First-principles data

With r2SCAN meta-GGA, we obtain for a (100) slab of HfO<sub>2</sub> [No. 137] (tetragonal structure, 17.9 Å slab, relaxed in the 1×1 cell, cut between atomic planes 1.79 Å apart, with Hf and O outermost on both sides, for the outermost O atom) (remark: may depend on the slab's thickness) an outward displacement from the ideal bulk position of 0.20 Å, an in-plane displacement from the bulk position of 0.95 Å, a q<sub>Bader</sub> of -1.32 e and a shortest O-Hf interatomic distance of 2.093 Å.

With GGA-PBEsol, we obtain for the band of the O-H stretch of weakly hydrogen-bonded OH bonded to Si (the lower in wavenumber of 2 such; 3 modes per cell) at the reacting site before the step O-SiMe3* + BCl3 → O-BCl2* + SiMe3Cl (earlier: SiMe3(NMe2) binds at O-H and loses NMe2 as HNMe2) on α-cristobalite SiO2(101) with 4.9 single silanols per nm² (1.6 nm² cell) (remark: not checked against measurements; rough, from few k-points) an in-plane IR intensity per cell (x + y) of 1600 km/mol.